amorphous phase of InGaZnO₄ (3 K/ps quench), O atom (neighbours Ga at 1.97 Å (which has 5 O), In at 2.14 Å (4 O), In at 2.24 Å (6 O), In at 2.42 Å (5 O); 4.18 Å from the defect) at an O vacancy holding one H (charge 0; as H on metal; the missing O was bonded to 2 In, 1 Ga and 1 Zn; nearest metals In at 1.6 Å, Ga at 2.3 Å, Zn at 2.3 Å, In at 2.4 Å and Ga at 3.4 Å); HSE06 on r2SCAN geometries (remark: a learned potential made the glass; it may ionize in a larger cell; this form is never the stable one in HSE06); local s spin magnetization inside the PAW sphere: 0.005 electrons; l = 1 projected spin population in the atom's PAW augmentation sphere: 0.046 electrons